{"formula": "tetragonal K2SeI6", "sg": "I4/m", "xc": "r²SCAN+rVV10", "me* [m_0]": 0.62}